Simulation summary

Calculations on C interstitial (C_i) near the interface, nitrided SiO2 on 4H-SiC polar faces (0.6 Å into the amorphous SiO2 from interface 2, the C face, (000-1), of 4H-SiC against nitrided SiO2, bonded to 1 C + 3 Si at charge +2, bonded to 1 C + 2 Si at charge -4) with TASK (remark: one site in one model; shallow levels aren't counted; includes a wider rearrangement of the stack; its depth differs with its charge) yield a trap charge state in equilibrium with EF at Ev of 4H-SiC of 2 e and a stable charge state at the CBM of 4H-SiC of 0.00 e.